- Ag4Cl2IBr [Aem2]: HSE06 calculated band gap 2.38 eV
- Cu3Ni3Sn2 [Pm, no. 6], biaxially strained by +2.4% in the (010) plane, cell otherwise fixed: PET-MAD-S 1.6 (machine-learned potential) energy relative to the unstrained cell 13.80 meV/atom, mean in-plane stress, positive in tension 6.576 GPa